With r2SCAN, we obtain for Al₂IrO₆ (aluminum iridium oxide) (space group No. 136) an average partial charge on aluminum by Bader partitioning of 2.59 e, an average partial charge on iridium by Bader partitioning of 2.26 e and an average partial charge on oxygen by Bader partitioning of -1.24 e.

With r²SCAN+rVV10, we obtain for C₂₂H₁₀F₈ (space group No. 14) an average partial charge on carbon by Bader partitioning of 0.22 e, an average partial charge on hydrogen by Bader partitioning of 0.06 e and an average partial charge on fluorine by Bader partitioning of -0.67 e.